First-principles data

Crystal	System	Theory	Remark	Length of the shortest adsorbate-to-surface C-Rh bond [Å]
CH2 adsorbed on bare Rh(111)	coverage 1.01 per nm², intact	rev-vdW-DF2	at best metastable, as a reacted form is lower in r2SCAN+rVV10	2.01